First-principles data

Formula; Space group; Case; Functional; Result
hexagonal Ru₂B₃; P6₃/mmc; +1.12% shear strain between [11-20] and [0001]; revTPSS; density of states within about 0.2 eV of the Fermi level 0.203 states/eV per atom
rock-salt HgO; Fm-3m; -; HSE06; "density of states within about 0.2 eV of the Fermi level 0.262 states/eV per atom; mean Fermi velocity 3.287 10⁵ m/s"